At the HSE06 level, Cd3Sc3P3SeS2 (Cm, monoclinic) shows an atomic volume of 26.2 Å³/atom.
According to r2SCAN+D3(BJ)-ATM+SOC, MgYIr2Ga2 (P-3m1) has a formation enthalpy of -0.73 eV per atom.
According to HSEsol, Rh7In (Fm-3m) (remark: without LO-TO splitting) has a highest optical phonon frequency at Γ of 270 1/cm.
According to rVV10, Mg2Sc2S2Se3 (P-3m1) has a K0 of 37 GPa.
At the HSE06 level, GaAl3As3Bi (Pmm2) shows a calculated bandgap energy of 1.12 eV.
At the HSE06+BSE level, ordered Al1.5Ga0.5O3 (Pc, monoclinic) (under uniaxial strain of -1% in the [010] direction) shows a real part of the complex refractive index at 589 nm with excitonic effects of 1.916.
At the HSE06 level, Ge3As4 (I-43d) shows an atomic volume of 22.9 Å³/atom.
At the PET-OMat-S (machine-learned potential) level, Au2CuSiTe4 (I-4, tetragonal) shows an atomic volume of 28.8 Å³/atom.
At the r2SCAN level, TiNiGe (Pnma, orthorhombic) (under uniaxial strain of -1% in the [010] direction) shows a lowest ω_opt(Γ) (< 0 if imaginary) of 112.5 1/cm.
At the HSE06 level, Ni2AuZn3 (P4/mmm, tetragonal) shows a K0 of 136 GPa.
At the PBEsol level, Na3AgF3Br (Pm-3m) shows a modulus of rigidity (Hill average) of 17.14 GPa, a Young's modulus (Voigt–Reuss–Hill average) of 44.76 GPa, an elastic stiffness constant C11 of 73.77 GPa, an elastic stiffness constant C12 of 20.59 GPa and an elastic stiffness constant C44 of 12.69 GPa.
At the HSE06 level, Pb6ZnSe7 (I4/mmm, tetragonal) shows an electron band mass of 0.19 mₑ.